Calculated properties

r2SCAN run on GeNb3Si2Ti3, (10-10) film, approximately 12 Å thick, indexed in the ordered unit cell, with Pb on the outermost Si sites finished: density of states within about 0.2 eV of the Fermi energy = 0.682 states/eV per atom
PBEsol run on Co-Ni compound CoNi4 [I4/m], (001) facet, slab thickness = 3.5 Å finished: theoretical energy gap = 0.0 eV
PBEsol run on Sr-Mg-Sn compound SrMgSn [Pnma], (001) facet, slab thickness = 4.4 Å finished: EA = 2.1 eV
HISS run on ordered Cd0.5Hg0.5S0.25Te0.75(010) [Cm], slab thickness = 6.7 Å (remark: doubtful: it includes the strain energy of another functional's geometry) finished: surface energy = 0.2 J m⁻²
r2SCAN+SOC run on scandium tin nitride (Sc2SnN) [P63/mmc], (11-20) facet, slab thickness = 4.9 Å finished: work function Φ = 2.9 eV
LDA run on Ge4Si5Sn3 [Pm], lead atom occupying a silicon lattice site (site 3 of 5), site fraction 1/10 (remark: doubtful: it includes the strain energy of another functional's geometry) finished: substitutional energy = 0.7 eV
HSE06 run on yttrium indium carbide (Y6In2C) [Fm-3m], (111) facet, slab thickness = 22.4 Å finished: theoretical energy gap = 0.0 eV
LDA run on ordered In0.5Ga0.5As [R3], neutral vacant arsenic site (site 1 of 4), 32-atom cell, μi = μi(pure element) (remark: doubtful: it includes the strain energy of another functional's geometry) finished: formation energy E_f = 2.6 eV
HSE06 run on strontium tin oxide (SrSnO3) [Imma] finished: theoretical max. energy gap near EF = 3.549 eV, theoretical energy gap between occupied and unoccupied states = 3.549 eV; vs lab value: SrSnO3 (Pnma): optical gap 3.88 eV (298 K, direct allowed, undoped sample, UV-visible absorption)
LDA run on potassium yttrium scandium telluride (K2YScTe8) [P422] finished: maximum zone-centre phonon frequency ω_max of the modelled cell = 198.9 cm⁻¹, energy relative to the composition-weighted average of KScTe4 and KYTe4 in their P4/nbm forms = 0.379 meV/atom
PBEsol+D3 run on Cd3Hg2Te5 [Imm2], (100) surface, 6.9 Å film finished: IP = 5.2 eV
HSE06 run on Cd2HgSeTe2 [Cm] finished: theoretical max. energy gap near EF = 0.830 eV, theoretical energy gap between occupied and unoccupied states = 0.830 eV